Crystal & Symmetry & Functional & Result & experiment \\
\hline
NaFeF6 & P42nm & DFT-HSE06 & calculated band gap 3.95 eV & - \\
strontium platinum germanide SrPt₃Ge₂ & P6₃/mmc, No. 194 & DFT-r2SCAN & volume 19.3 Å³ per atom & - \\
indium gallium chloride InGa₂Cl₇ & Pna2₁, No. 33 & r2SCAN+rVV10 & mean Bader basin volume (In) 30.4 Å³; mean Bader basin volume (Ga) 10.8 Å³; mean Bader basin volume (Cl) 31.3 Å³ & - \\
La₉ScIn₂ intermetallic & P4/mmm, No. 123 & DFT-r2SCAN & formation energy -0.23 eV per atom & - \\
lanthanum palladium antimonide La₄Pd₃Sb₈ & P-4m2, No. 115 & r2SCAN+rVV10 & colour CIELAB (L*) 71; colour CIELAB (a*) 3; colour CIELAB (b*) 4; colour CIELAB (C*) 5 & - \\
Tl₂GeSe₃ & P-1, No. 2 & DFT-HSE06 & calculated least direct gap 1.78 eV; calculated band gap with spin-orbit coupling 1.54 eV; calculated least direct gap with spin-orbit coupling 1.68 eV & band gap = 1.7 eV (triclinic) \\
thallium neodymium dysprosium sulfide Tl₃Nd₂DyS₆ & C2/m, No. 12 & r2SCAN+rVV10 & mean Bader basin volume (Tl) 30.1 Å³; mean Bader basin volume (Nd) 19.1 Å³; mean Bader basin volume (Dy) 15.8 Å³; mean Bader basin volume (S) 29.9 Å³ & - \\
La6ZnSb2 & P-62m & r2SCAN+rVV10 & formation energy -0.78 eV per atom & - \\
C₇H₆HgI₂N₂ & P2₁/c, No. 14 & r2SCAN+rVV10 & elastic constant (C46) 2.2 GPa & - \\
Am₄Cm₆O₁₉ & Cm, No. 8 & DFT-r2SCAN & formation energy with spin-orbit coupling -3.217 eV/atom; states at Fermi level with spin-orbit coupling 0.41 per eV per atom & - \\
CsBa2Ti2F11 & I-4m2 & r2SCAN+U & other spins edge below the valence band top 4.61 eV; other spins edge above the conduction band bottom 0.65 eV & - \\
NdNi2Ge2 & I4/mmm & DFT-r2SCAN & mean Bader charge (Nd) 1.58 e; mean Bader charge (Ni) -0.33 e; mean Bader charge (Ge) -0.46 e & - \\
Rb3Ag2ZnF9 & P-3m1 & DFT-HSE06 & sizes of the largest moments within atomic spheres (Ag) 0.54 μB; sizes of the largest moments within atomic spheres (F) 0.17 μB & - \\
ScRuAl2 & P21/m & DFT-r2SCAN & volume 16.7 Å³ per atom & - \\
Ba₂NiRhSn₄ intermetallic & Amm2, No. 38 & DFT-r2SCAN & electrons per atom (filled shells, Ba 5p) 6.0; band centre from the Fermi level (filled shells, Ba 5p) -13.96 eV; electrons per atom (filled shells, Ni 3d) 9.0; band centre from the Fermi level (filled shells, Ni 3d) -1.63 eV; electrons per atom (filled shells, Rh 4d) 8.6; band centre from the Fermi level (filled shells, Rh 4d) -2.24 eV & - \\
manganese rhodium selenide Mn₃Rh₃Se₈ & R-3m, No. 166 & DFT-r2SCAN & magnetisation 0.16 T; spin polarisation at Fermi level 100 % & - \\